Simulation summary

At the DFT-r2SCAN level, Ca3RuO6 (R-3) shows a largest atomic spin magnetic moment of 1.306 Bohr magnetons. According to r2SCAN+SOC, a neutral H interstitial in MgNbPt2 (P4/mmm) (32-atom cell) has a near-Fermi-level density of states (DOS, window half-width ≈ 0.4 eV) of 0.399 states/eV per atom. At the DFT-HSE06 level, the (010) surface plane of CNSTl (Pbcm) (16.7 Å thick) shows a calculated minimum direct band gap of 3.178 eV. According to DFT-PBEsol, neutral H in an interstitial position (H_i) in Ir3Mg (I4/mmm) (periodic cell with 32 atoms) has a near-Fermi-level density of states (DOS, window half-width ≈ 0.4 eV) of 0.641 states/eV per atom.